First-principles data

HSEsol run on rhombohedral Mo4Se7S (R3m), freestanding sheet, 2L (remark: doubtful) finished: electron affinity = 3.7 eV
HSE06 run on Rb2NbO3F (I4mm), (100) surface, 4.0 Å film finished: electron affinity = 0.8 eV
PBEsol run on orthorhombic SrZnOTe(100) surface (Cmc21), 8.5-Å-thick slab finished: electron affinity = 2.7 eV
r2SCAN run on rhombohedral KBiSSe(11-20) surface (R3m), 8.3-Å-thick slab finished: electron affinity = 2.4 eV
HSE06 run on Zn2Ge3O8, (100) film, about 10 Å thick (on the ordered crystal's own axes) finished: electron affinity = 3.2 eV
PBEsol run on monoclinic LiAuS2(100) surface (C2/m), 16.8-Å-thick slab finished: electron affinity = 5.6 eV
PBEsol run on monoclinic In2GaP2Sb(010) surface (Cm), 4.2-Å-thick slab finished: electron affinity = 3.7 eV
optB88-vdW run on tetragonal BaGaSbF(101) surface (P4/nmm), 8.3-Å-thick slab finished: electron affinity = 3.6 eV
HSE06+D3 run on HgBr2 (P-3m1), sheet, 1 layer finished: electron affinity = 4.5 eV
HSE06 run on tetragonal Cs2IrCl4Br2(100) surface (I4/mmm), 3.7-Å-thick slab (remark: doubtful: the cells may be in different spin or electronic states, so their differences needn't come from the stated change) finished: electron affinity = 5.5 eV
HSE12 run on trigonal PbClI (P3m1), freestanding sheet, 2L (remark: doubtful) finished: electron affinity = 3.5 eV
r2SCAN run on LuHOSe (P21/m), (010) surface, 5.8 Å film finished: electron affinity = 2.3 eV
r2SCAN run on cubic NaMoF6(001) surface (Fm-3m), 8.3-Å-thick slab finished: electron affinity = 5.6 eV
r²SCAN+SOC run on rhombohedral GaAl4P2As3(11-20) surface (R3m), 7.9-Å-thick slab finished: electron affinity = 4.2 eV
r2SCAN run on monoclinic FrAsH(010) surface (C2/m), 11.5-Å-thick slab finished: electron affinity = 1.5 eV
HSE06 run on trigonal LiLuTe2(11-20) surface (P-3m1), 4.2-Å-thick slab finished: electron affinity = 3.6 eV
r²SCAN-L run on HgZnS2, (100)-oriented slab, ~10 Å thick, indexed on the ordered crystal's axes, outermost S replaced by Te finished: electron affinity = 4.0 eV
PBEsol run on MgTi3O6, (11-20)-oriented slab, thickness ≈ 8 Å, indices referred to the ordered cell finished: electron affinity = 3.9 eV
HSE06 run on PbVO3Cl (Pnma), (001) surface, 10.7 Å film finished: electron affinity = 4.9 eV
MS0 run on monoclinic Cs2Zn2STe2(110) surface (C2/m), 12.4-Å-thick slab finished: electron affinity = 1.4 eV
PBEsol run on tetragonal europium hydride bromide(100) surface (P4/nmm), 4.1-Å-thick slab finished: electron affinity = 2.9 eV
r2SCAN run on ThS2 (Fm-3m), (311) surface, 11.9 Å film finished: electron affinity = 3.1 eV
PBEsol+D3 run on 4H-lead iodide, freestanding sheet, thickness 1 layer finished: electron affinity = 3.6 eV
HSE06 run on tetragonal Mg2AuGaSe4(100) surface (I-42m), 8.9-Å-thick slab finished: electron affinity = 4.4 eV
PBEsol+D3(BJ) run on trigonal RbLiSnCl6(11-20) surface (P312), 13.0-Å-thick slab finished: electron affinity = 4.9 eV
PBEsol run on rhombohedral SrNiF6(11-20) surface (R-3m), 7.1-Å-thick slab finished: electron affinity = 7.3 eV
optB88-vdW run on orthorhombic Hg2SeTe(110) surface (Pmn21), 12.0-Å-thick slab (remark: doubtful: the cells may differ in a second way, such as a distortion that only some of them made, so their differences needn't come from the stated change) finished: electron affinity = 4.1 eV
r2SCAN run on Rb2CdF4 (I4/mmm), (001) surface, 6.9 Å film finished: electron affinity = 1.2 eV
r2SCAN run on rhombohedral In3GaP2Sb2(11-20) surface (R3m), 8.6-Å-thick slab finished: electron affinity = 3.8 eV
HSE06 run on orthorhombic Sr3Cu2O5(010) surface (Immm), 7.8-Å-thick slab finished: electron affinity = 3.5 eV
HSE12 run on CrAsTe (Pca21), (100) surface, 6.3 Å film finished: electron affinity = 4.7 eV
r²SCAN+D3(BJ)-ATM run on monoclinic WMoS2Te2 (P2/m), freestanding sheet, 3L (remark: doubtful) finished: electron affinity = 3.4 eV